DFT results

Calculations on CsK4CuO2Se (P4/mmm, no. 123) with DFT-r2SCAN (remark: doubtful) yield a mh* (harmonic average over directions) of 3.726 m₀. With GAM, we obtain for RhGaS (Pmn21) a polycrystalline shear modulus in the Voigt-Reuss-Hill approximation of 45.69 GPa, a Young's modulus (Voigt–Reuss–Hill average) of 112.4 GPa, an isotropic Poisson ratio (VRH) of 0.230, a vL (polycrystal) of 4.475 km s⁻¹ and a S-wave velocity of the polycrystalline material of 2.650 km s⁻¹. With AM05, we obtain for IrRh2Si2 (C2/m, no. 12) a calculated bandgap of 0.00 eV. Calculations on BaFe2Si2N (I4/mmm, no. 139) with DFT-HSE06 (remark: doubtful) yield an average volume per atom of 17.0 Å³/atom.